DFT results

We ran DFT-HSE06 on the C–C complex (C_i–C_Si) in silicon (Si) (charge 0, spin 1, about D2d symmetry, nucleus: Si with 4 Si at 2.34 to 2.36 Å, 3.95 Å from the atom with the most spin, mean of 4 alike) and found that its local spin population from Voronoi analysis is -0.001 electrons and its local p-channel spin population (PAW-sphere projection) is -0.001 electrons.